Simulation summary

1. ZnCdHgSe3 in P3m1: r²SCAN elastic stiffness constant C$_{13}$ 38.50 GPa, elastic stiffness constant C$_{33}$ 96.42 GPa, elastic stiffness constant C$_{44}$ 15.11 GPa, Poisson's ratio (Voigt–Reuss–Hill average) 0.354, v$_{L}$ (polycrystal) 3.498 km s⁻¹, shear sound speed (polycrystalline) 1.663 km s⁻¹